First-principles data

| formula | case | functional | ¹⁷O quadrupolar coupling constant CQ [MHz] | N↑ − N↓ in the atom's Voronoi cell [electrons] |
|---|---|---|---|---|
| low quartz (silicon(IV) oxide) | As_Si–N_O pair, charge +1, spin 1/2, about C1 symmetry, nucleus: O with 2 Si at 1.60 to 1.62 Å, 2.67 Å from the atom with the most spin | r²SCAN on HSE06 geometries | -4.99 | 0.051 |
| baddeleyite-type hafnium(IV) oxide | N_O–Si_Hf pair, charge +2, spin 1/2, on the O site with 3 Hf at a mean 2.08 Å, about C1 symmetry, nucleus: O with 3 Hf at 2.04 to 2.12 Å, 2.61 Å from the atom with the most spin | r²SCAN on HSE06 geometries | -0.92 | 0.025 |